Calculated properties

Within PBEsol on r2SCAN geometries, Bi on Nb's site in Nb4N3 (I4/mmm) (the lowest of the inequivalent sites) (remark: not checked against measurements) is found to have a solution energy (against bulk Bi and bulk Nb) of 5.89 eV.
Within GGA-PBEsol, a 5-atom Mn cluster on bare ZrN(100) (lowest form found, unreacted with the surface) (remark: the same calculation in r2SCAN+rVV10 missed its lab check) is found to have a binding energy per atom against isolated adatoms (positive if bound) of 1.00 eV, an energy to detach one atom as an isolated adatom of 1.73 eV, a binding energy per atom against free atoms (positive if bound) of 3.30 eV and an energy to split into adsorbed clusters of 3 and 2 atoms of 2.21 eV.
the gas-phase dissociative ionization e⁻ + SiBr(NMe2) → SiBr + NMe2⁺ (rearranged) + 2 e⁻ was studied in CCSD(T)//ωB97X-D3(BJ) (remark: not checked against measurements), where its thermochemical threshold energy at 0 K equals 9.77 eV.
In_Mg in rock-salt magnesia (charge +1) was studied in r2SCAN + T-matrix (remark: not checked against measurements; the defect's scattering is probably a little low; a charged defect's resonance can depend on the cell's size), where its lowest resonant phonon-scattering frequency (sharp or broad, from the scattering phase shifts) equals 5.1 THz.
The etch reaction AgCl(s) + DME(g) → AgCl(DME)(g) (DME = 1,2-dimethoxyethane) of solid AgCl (Fm-3m) was studied in ωB97M-V//r2SCAN+rVV10 (remark: only r2SCAN+rVV10 has a lab check's verdict), where its overall reaction energy per atom removed equals 1.28 eV.
Within r2SCAN ΔSCF, an O atom (neighbours Ga at 1.84 Å (which has 4 O), Ga at 1.85 Å (4 O), In at 2.19 Å (6 O)) in non-crystalline In-Ga oxide of metal composition In:Ga = 1:5 (defect-free, quenched sample 8) (remark: not checked against measurements; a learned potential made the glass) is found to have a core-level O 1s binding-energy shift (relative to its element's mean in the defect-free film) of -0.04 eV.
Within r2SCAN+rVV10, the etch step (*C)2(*CH)CH + Cl(g) → (*C)2(*CH)C• + HCl(g) (Cl• taking H) on diamond(100)-(2×1):H, one H on each dimer atom (1.01 nm² cell) (remark: this method missed its lab check on barriers; no saddle was found; semilocal DFT tends to lower or remove radicals' barriers; the gas has taken charge in one state, which semilocal DFT tends to put too low) is found to have an activation barrier (from the adsorbed state) of 0.91 eV.
The (Hf_Al–Si_Al) defect complex in alpha-aluminum oxide (R-3c, no. 167) (charge +1, spin 1/2, about C3 symmetry, nucleus: Si with 3 O at 1.68 Å, part of the defect and with the most spin) was studied in PBEsol on HSE06 geometries (remark: this charge is never the stable one), where its net spin on the atom (in its Voronoi cell) equals 0.387 electrons.
Within DD-RSH-CAM, W_i in zircon (ZrSiO4) is found to have a distance from the W atom to its nearest neighbour, O (charge +4) of 1.76 Å.
N_O in m-zirconium dioxide (on the O site with 3 Zr neighbours at a mean 2.09 Å, net spin 1 μB at charge +2 and 0 μB at charge +1, in a metastable form at charge +1) was studied in HISS + one-dimensional multiphonon theory with HSE06 coupling (remark: it has rearranged away from the named sites; one charge is never the lowest (negative U); other routes probably dominate; depends on where the coupling is taken; such values missed their lab check badly, and real capture can be far faster), where its direct multiphonon capture cross-section at 300 K (electron capture at charge +2) equals 9.7e-23 cm².
Sb impurity in Ta4N5 (I4/m, no. 87) (rich limits set by the pure elements or spontaneous vacancies, ignoring other compounds) was studied in PBEsol on r2SCAN geometries (remark: not checked against measurements; a lower, disordered structure isn't counted; a lower resting form isn't counted; this route is in doubt), where its equilibrium activation energy of diffusion as an interstitial, from its most stable site (Ta-rich) equals 5.75 eV and its equilibrium activation energy of diffusion as an interstitial, from its most stable site (N-rich) equals 7.19 eV.
The reaction H(surface) + 1/2 F2(g) → F(surface) + 1/2 H2(g) on Ge(100)-(2×1) passivated with one H per dimer atom, in which 0.8 H/nm² have been swapped for F (1.28 nm² cell) was studied in r2SCAN+rVV10 (remark: this method missed its lab check on metals), where its mean reaction energy (from zero up to this coverage) equals -3.21 eV.